Simulation summary

## Ruddlesden-Popper Sr5Hf4O13, stress-free, space group Cmc21, the ideal Ruddlesden-Popper cell's axes a ≤ b
r²SCAN+rVV10 results
remark: not checked against measurements
mean polar off-centring of hafnium along the a axis: 0.006 Å
average polar displacement of Hf along b: 0.006 Å
mean polar displacement Δ_Hf along c: 0.000 Å
polarization estimated from nominal ionic charges: 2.3 μC/cm2